At the HSE06 level, Sr on Zr's site next to Ta on Zr's site in monoclinic ZrO2 (space group P21/c) (charge 0, spin 1/2, about C1 symmetry, nucleus: Ta with 7 O at 1.86 to 2.26 Å, part of the defect, 3.92 Å from the atom with the most spin) (remark: transition-metal guests' couplings missed their lab check; this charge is never the stable one; the PAW potential made test molecules' isotropic parts too large; the isotropic part lacks core polarization; in a test radical the isotropic part was over 25% off the all-electron value) shows a smallest-magnitude principal value of the ¹⁸¹Ta hyperfine coupling tensor of -0.16 MHz, a tantalum-181 hyperfine A-tensor principal value of intermediate magnitude of -0.47 MHz and a principal ¹⁸¹Ta hyperfine coupling constant (largest in magnitude) of -0.51 MHz.